DFT results

Ag<sub>4</sub>Ga<sub>3</sub>SnSr<sub>2</sub> (P-4m2) was studied in r2SCAN, where its N(E<sub>F</sub>) including spin-orbit coupling equals 0.41 per eV per atom. Within r2SCAN+rVV10, Am<sub>2</sub>Cl<sub>8</sub>Cs<sub>3</sub> (P-1) is found to have a N(E<sub>F</sub>) including spin-orbit coupling of 0.69 per eV per atom. Within r2SCAN, ordered MgTa<sub>0.5</sub>Nb<sub>0.5</sub>N<sub>2</sub> (P2/m) is found to have a N(E<sub>F</sub>) including spin-orbit coupling of 0.28 per eV per atom and a SOC-corrected cohesive energy of 5.80 eV per atom. Within r2SCAN, BiNb<sub>12</sub>Sn<sub>3</sub> (Pmmm) is found to have a N(E<sub>F</sub>) including spin-orbit coupling of 1.30 per eV per atom. Within r2SCAN, Ta5Mn (P4/mmm) is found to have a N(E<sub>F</sub>) including spin-orbit coupling of 0.84 per eV per atom and a SOC-corrected cohesive energy of 6.80 eV per atom. Within r2SCAN, Ba4Ir3O10 (Cmce) is found to have a N(E<sub>F</sub>) including spin-orbit coupling of 0.32 per eV per atom. Within r2SCAN, Pd<sub>5</sub>Pt<sub>2</sub>V (Pbam) is found to have a N(E<sub>F</sub>) including spin-orbit coupling of 0.96 per eV per atom. AuGa<sub>4</sub>RuY<sub>2</sub> (Amm2) was studied in r2SCAN, where its N(E<sub>F</sub>) including spin-orbit coupling equals 0.55 per eV per atom. BaPt2In2 (I4/mmm) was studied in r2SCAN, where its N(E<sub>F</sub>) including spin-orbit coupling equals 0.39 per eV per atom. AlNbTa<sub>2</sub> (P4/mmm) was studied in r2SCAN, where its N(E<sub>F</sub>) including spin-orbit coupling equals 0.58 per eV per atom and its SOC-corrected cohesive energy equals 6.43 eV per atom. Co<sub>3</sub>MnTe<sub>4</sub> (P-43m) was studied in r2SCAN, where its N(E<sub>F</sub>) including spin-orbit coupling equals 0.15 per eV per atom. Within r2SCAN, Zr2TaRh3 (Immm) is found to have a N(E<sub>F</sub>) including spin-orbit coupling of 0.41 per eV per atom and a SOC-corrected cohesive energy of 6.50 eV per atom.